Relaxed structures from a DFT study of a vacancy of O at the 180° domain wall on (010) in polar orthorhombic (Pca21) HfO2

They can include metastable forms and reference structures, such as a clean host or a free molecule. Learned potentials proposed many of the starting structures, and made any amorphous part.

The defect with the wall at one place (Hf72O143, charge +2), relaxed in r2SCAN+rVV10:
215
Lattice="5.013 5.2835 0 -5.013 5.2835 0 -0.0003 0.0006 45.7953" pbc="T T T"
O -1.303 1.571 0.013
O 1.204 3.779 0.028
O -3.805 6.353 -0.001
O 1.208 6.353 -0.001
O -1.303 6.855 0.013
O 1.205 9.062 0.028
Hf 0.039 2.53 1.239
Hf -2.482 5.364 1.228
Hf 2.531 5.363 1.228
Hf 0.039 7.814 1.239
O 1.735 1.88 2.275
O -0.767 5.991 2.265
O 4.246 5.991 2.265
O 1.736 7.164 2.275
O -0.825 3.382 2.862
O -3.329 4.496 2.862
O 1.684 4.496 2.862
O -0.825 8.666 2.862
Hf -2.547 2.773 3.913
Hf 2.466 2.773 3.913
Hf -0.04 5.108 3.907
Hf -0.04 10.392 3.907
O -1.291 1.414 4.932
O -3.798 6.462 4.934
O 1.216 6.462 4.934
O -1.291 6.697 4.932
O 1.23 3.825 5.293
O -1.276 4.051 5.291
O 3.737 4.051 5.291
O 1.23 9.109 5.293
Hf -0.028 2.451 6.275
Hf -2.536 5.422 6.276
Hf 2.478 5.422 6.276
Hf -0.028 7.735 6.275
O 1.772 1.907 7.297
O -0.735 5.964 7.297
O 4.279 5.964 7.296
O 1.772 7.191 7.296
O -0.724 3.313 8.003
O -3.23 4.556 8.003
O 1.783 4.556 8.004
O -0.724 8.597 8.003
Hf -2.534 2.784 8.966
Hf 2.479 2.784 8.967
Hf -0.028 5.083 8.965
Hf -0.028 10.367 8.965
O -1.299 1.387 9.991
O -3.804 6.477 9.992
O 1.208 6.477 9.991
O -1.298 6.672 9.993
O 1.239 3.83 10.379
O -1.267 4.034 10.377
O 3.746 4.034 10.378
O 1.239 9.115 10.378
Hf -0.031 2.442 11.319
Hf -2.536 5.419 11.32
Hf 2.476 5.42 11.322
Hf -0.028 7.726 11.321
O 1.767 1.893 12.368
O -0.735 5.963 12.365
O 4.279 5.961 12.365
O 1.777 7.184 12.36
O -0.703 3.3 13.072
O -3.209 4.556 13.077
O 1.802 4.555 13.075
O -0.702 8.587 13.076
Hf -2.515 2.78 14.015
Hf 2.494 2.78 14.01
Hf -0.014 5.076 14.012
Hf -0.004 10.364 14.011
O -1.289 1.388 15.07
O -3.791 6.462 15.088
O 1.213 6.47 15.055
O -1.299 6.673 15.065
O -1.245 4.042 15.437
O 3.774 4.037 15.438
O 1.267 3.808 15.452
O 1.268 9.1 15.455
Hf -0.016 2.433 16.387
Hf -2.522 5.405 16.386
Hf 2.497 5.405 16.364
Hf -0.027 7.731 16.359
O -0.748 5.994 17.437
O 1.726 7.139 17.433
O 1.725 1.848 17.538
O 4.261 5.966 17.468
O -0.727 3.321 18.089
O 1.821 4.534 18.118
O -0.675 8.622 18.14
O -3.193 4.565 18.164
Hf -2.52 2.737 19.022
Hf 0.049 5.089 19.021
Hf 2.577 2.783 19.09
Hf 0.04 10.38 19.107
O -1.288 1.414 20.109
O 1.231 6.368 20.2
O -1.271 6.668 20.156
O -1.199 4.025 20.404
O 1.299 3.714 20.501
O 3.809 4.085 20.509
O -3.79 6.395 20.51
O 1.303 8.984 20.476
Hf -0.145 2.507 21.398
Hf -2.421 5.215 21.455
Hf 2.504 5.377 21.52
Hf -0.025 7.733 21.514
O -0.763 0.821 22.56
O -0.998 6.142 22.649
O 1.667 7.089 22.602
O -0.883 3.466 23.043
O 1.653 4.318 23.094
O -3.34 4.6 23.12
O -0.802 8.725 23.16
Hf -2.531 2.812 24.223
Hf -0.006 5.173 24.226
Hf 0.002 10.471 24.217
Hf 2.615 2.916 24.413
O -3.672 6.57 25.052
O -1.213 1.53 25.225
O 1.303 6.479 25.22
O -1.168 6.81 25.302
O -1.271 4.165 25.494
O 1.232 9.161 25.535
O 1.238 3.915 25.6
O 3.741 4.159 25.576
Hf -0.019 2.558 26.646
Hf -2.498 5.482 26.638
Hf 2.492 5.487 26.685
Hf 0.044 7.826 26.698
O 1.732 1.935 27.58
O 4.253 6.084 27.629
O -0.788 6.078 27.674
O 1.74 7.2 27.667
O -0.812 3.447 28.209
O -3.317 4.563 28.194
O -0.811 8.722 28.23
O 1.711 4.573 28.255
Hf 2.513 2.763 29.328
Hf 0.011 10.508 29.328
Hf -2.478 2.782 29.355
Hf 0.018 5.237 29.355
O -1.181 1.576 30.438
O -3.685 6.417 30.408
O 1.134 3.717 30.521
O -1.371 4.273 30.517
O 3.639 4.264 30.512
O 1.315 6.433 30.466
O -1.194 6.86 30.452
O 1.137 9.018 30.508
Hf -0.18 2.784 31.822
Hf -2.685 5.228 31.809
Hf 2.336 5.203 31.814
Hf -0.166 8.064 31.808
O -1.864 3.439 32.795
O 3.164 3.432 32.801
O 0.651 4.557 32.801
O 0.649 9.848 32.79
O 0.798 1.854 33.312
O -1.719 6.128 33.327
O 3.298 6.138 33.316
O 0.782 7.147 33.33
Hf -0.067 0.18 34.471
Hf -0.067 5.467 34.476
Hf -2.57 7.805 34.473
Hf 2.438 7.807 34.472
O 1.15 3.854 35.44
O -1.357 4.13 35.441
O 3.657 4.13 35.44
O 1.149 9.141 35.439
O -1.312 1.471 35.781
O -3.82 6.514 35.781
O 1.195 6.515 35.787
O -1.313 6.755 35.787
Hf -0.086 2.835 36.846
Hf -2.593 5.147 36.846
Hf 2.42 5.146 36.847
Hf -0.084 8.12 36.848
O -1.883 3.373 37.809
O 3.131 3.374 37.81
O 0.625 4.606 37.81
O 0.625 9.89 37.81
O 0.649 1.95 38.497
O -1.859 6.026 38.499
O 3.155 6.028 38.498
O 0.647 7.235 38.5
Hf -0.072 0.188 39.534
Hf -0.072 5.471 39.534
Hf -2.578 7.789 39.533
Hf 2.435 7.789 39.533
O 1.172 3.87 40.516
O -1.334 4.103 40.514
O 3.679 4.103 40.514
O 1.172 9.154 40.516
O -1.315 1.464 40.869
O -3.821 6.509 40.871
O 1.192 6.509 40.871
O -1.315 6.747 40.87
Hf -0.061 2.816 41.904
Hf -2.568 5.152 41.898
Hf 2.445 5.152 41.898
Hf -0.061 8.099 41.904
O -1.787 3.428 42.944
O 3.226 3.428 42.944
O -4.29 4.543 42.944
O 0.723 4.543 42.944
O 0.67 1.933 43.541
O -1.832 6.045 43.531
O 3.181 6.045 43.531
O 0.67 7.216 43.541
Hf 2.384 2.562 44.583
Hf -0.137 5.394 44.572
Hf 4.876 5.394 44.572
Hf 2.384 7.845 44.583
O -1.31 4.146 45.776
O 3.703 4.146 45.776
